Nd11Ni4In9 (space group Cmmm) was studied in r2SCAN, where its ρ × λ (worst axis) equals 60.7 ×10⁻¹⁶ Ω m². Within r2SCAN, Au$_{2}$Ag$_{13}$ (space group No. 2) is found to have an Ag 4d orbital occupancy per atom of 9.9, an E$_{F}$-referenced center of mass of the occupied Ag 4d partial DOS of -4.74 eV, an Au 5d orbital occupancy per atom of 9.8 and an E$_{F}$-referenced center of mass of the occupied Au 5d partial DOS of -4.33 eV. UNaCl$_{5}$ (space group No. 15) was studied in r²SCAN+U, where its magnetic moment per atom equals 0.00 μB per atom. ZrGa$_{2}$BaCl$_{8}$ (space group No. 10) was studied in r²SCAN+rVV10, where its nearest-neighbour Zr–Cl distance equals 2.43 Å, its nearest-neighbour Ga–Cl distance equals 2.80 Å and its nearest-neighbour Ba–Cl distance equals 3.06 Å.